1. trigonal GaSnTaO6 in P-31c: r²SCAN+SOC VB spin splitting 0.00 meV, valence-band linear Rashba/Dresselhaus spin-splitting coefficient 0.00 eV Å, spin splitting of the conduction band 0.00 meV, conduction-band spin-splitting coefficient α 0.00 eV Å
2. monoclinic KTaSiO5 in C2/c: DFT-r2SCAN V/N 13.0 A^3/atom
3. trigonal Ca3Al3SbSi2O14 in P321: r²SCAN shifted to the HSE06 gap n(0) 1.69, high-frequency dielectric constant ε∞ 2.86, refractive index n (λ = 589 nm) 1.71, Δn (long-wavelength limit) 0.007, birefringence Δn at 589 nm 0.006, Vd 64
4. tetragonal La2MoO5 in I4/m: r²SCAN+U magnetization M 0.00 μB per atom
5. rhombohedral YAu4Zn3 in R-3m: DFT-r2SCAN average Bader volume per Y atom 15.2 Å3, average Bader volume per Au atom 22.9 Å3, average Bader volume per Zn atom 12.4 Å3
6. hexagonal ZrCu2Zn3 in P63/mmc: DFT-r2SCAN Zr 4d PDOS per atom integrated over occupied states 3.6, centroid of the occupied Zr 4d PDOS (EF = 0) -2.11 eV, Cu 3d PDOS per atom integrated over occupied states 9.7, centroid of the occupied Cu 3d PDOS (EF = 0) -3.44 eV, Zn 3d PDOS per atom integrated over occupied states 10, centroid of the occupied Zn 3d PDOS (EF = 0) -7.53 eV
7. monoclinic C3H2N2O3 in P21/c: r²SCAN+rVV10 hydrostatic pressure coefficient of the energy gap -48.6 meV/GPa, calculated dE_g/d ln V 0.93 eV, calculated dE_g^dir/d ln V 1.23 eV, hydrostatic bulk modulus 19.2 GPa
8. Sc2WAl3 in P63/mmc: DFT-r2SCAN Al-site Vzz -3.16 ×10²¹ V/m², (Vxx − Vyy)/Vzz at the Al site 0.81, magnitude of the Al quadrupole coupling constant 11.2 MHz, highest Al NQR frequency 3.06 MHz
9. cubic Ba2YTiO6 in Fm-3m: DFT-r2SCAN magnetic moment at the Ti site -0.04 μ_B, magnetic moment at the O site 0.17 μ_B
10. monoclinic LaTcO4Cl in C2/m: DFT-r2SCAN avg. Bader charge (La) 2.25 e, avg. Bader charge (Tc) 2.44 e, avg. Bader charge (O) -0.99 e, avg. Bader charge (Cl) -0.73 e
11. orthorhombic CsCmMo2O8 in Pccm: DFT-HSE06 calculated minimum direct energy gap 4.95 eV, calculated Eg (with SOC) 4.29 eV
12. tetragonal CaYMgAg in P4mm: DFT-r2SCAN CIELAB lightness L* 75, color coordinate a* 5, CIE b* 0.00, C*ab 5
13. hexagonal Zr5Sb3N in P63/mcm: DFT-r2SCAN average interband ε₂ between 800 and 2500 nm 35
14. monoclinic Mg3Sc2UN6 in C2/m: DFT-r2SCAN E above hull 31 meV atom⁻¹, cohesive energy per atom 5.52 eV per atom, crystallographic density Dx 5.81 g/cm3, ΔEf with SOC -1.593 eV per atom
15. monoclinic TaVO4 in P21/c: r²SCAN+U conduction-band effective mass 2.50 mₑ
16. monoclinic Pb2(SeO4)F2 in C2/c: DFT-HSE06 calculated minimum direct energy gap 4.86 eV, calculated Eg (with SOC) 4.41 eV, calculated lowest direct bandgap including spin-orbit interaction 4.57 eV
17. monoclinic ordered Na0.5Li0.5AcTe2 in P2/m: r²SCAN+rVV10 splitting of the top two valence bands 0.16 eV
18. Sr2CaUO6 in P21/c: DFT-r2SCAN average Bader volume per Sr atom 17.1 Å3, average Bader volume per Ca atom 11.6 Å3, average Bader volume per U atom 14.0 Å3, average Bader volume per O atom 15.5 Å3
19. monoclinic HfMoAs4 in Cm: DFT-r2SCAN partial DOS of Hf 5d states at EF per eV and Hf atom 0.031, partial DOS of Mo 4d states at EF per eV and Mo atom 0.031, partial DOS of As 4s states at EF per eV and As atom 0.001, partial DOS of As 4p states at EF per eV and As atom 0.015
20. hexagonal AuTiS2 in P63/mmc: r²SCAN shifted to the HSE06 gap calculated offset of the absorption onset above the band gap 0.00 eV, direct-transition absorption onset at α = 10 × 10⁴ cm⁻¹ 0.74 eV, photovoltaic efficiency limit of a 0.5 μm film from direct optical transitions 9.2 %
21. monoclinic KCN4HO5 in Cc: DFT-r2SCAN first-neighbor distance r(N–H) 1.02 Å, first-neighbor distance r(C–O) 1.22 Å, first-neighbor distance r(N–O) 1.22 Å, minimum N–N interatomic distance 1.33 Å, first-neighbor distance r(K–O) 2.75 Å
22. LaYRu4P4 in P4/mmm: DFT-r2SCAN Ru 4d PDOS per atom integrated over occupied states 7.4, centroid of the occupied Ru 4d PDOS (EF = 0) -3.27 eV, P 3p PDOS per atom integrated over occupied states 3.4, centroid of the occupied P 3p PDOS (EF = 0) -5.16 eV
23. Li2InAlTe4 in I-4: DFT-HSE06 calculated minimum direct energy gap 2.73 eV, calculated Eg (with SOC) 2.32 eV, calculated lowest direct bandgap including spin-orbit interaction 2.46 eV
24. tetragonal CuGaSnSe4 in I-4: r²SCAN+rVV10 K0 43 GPa
25. Cu2MgF6 in Pnnm: DFT-HSE06 maximum absolute local magnetic moment on Cu (atomic-sphere integration) 0.83 μ_B
26. trigonal InPu2Cl6 in P-31m: r²SCAN+rVV10 shifted to the HSE06 gap calculated offset of the absorption onset above the band gap 0.00 eV, direct-transition absorption onset at α = 10 × 10⁴ cm⁻¹ 0.68 eV, absorption coefficient at 589 nm from direct transitions 0.90 per μm
27. NpFeCoP2 in I-4m2: DFT-r2SCAN DOS at the Fermi level 0.33 per eV per atom
28. HgScBr3 in R-3: r²SCAN+rVV10 shifted to the HSE06 gap n(0) 2.04, high-frequency dielectric constant ε∞ 4.18, refractive index n (λ = 589 nm) 2.17, Δn (long-wavelength limit) 0.010, birefringence Δn at 589 nm 0.010, direct-transition absorption onset at α = 1 × 10⁴ cm⁻¹ 2.53 eV
29. tetragonal Ba4CuZn in P4/mmm: r²SCAN+rVV10 ΔHf -0.04 eV per atom
30. tetragonal tantalum disilicide in I4/mmm: DFT-r2SCAN Ta 5d PDOS per atom integrated over occupied states 4.4, centroid of the occupied Ta 5d PDOS (EF = 0) -2.49 eV, Si 3p PDOS per atom integrated over occupied states 2.7, centroid of the occupied Si 3p PDOS (EF = 0) -3.82 eV
31. rhombohedral Ag2ZrCl6 in R-3: r²SCAN+rVV10 E above hull 0.0 meV atom⁻¹, cohesive energy per atom 3.75 eV per atom, crystallographic density Dx 3.97 g/cm3
32. tetragonal tricalcium aluminate in I4/mmm: DFT-r2SCAN average Bader volume per Ca atom 11.3 Å3, average Bader volume per Al atom 3.4 Å3, average Bader volume per O atom 14.2 Å3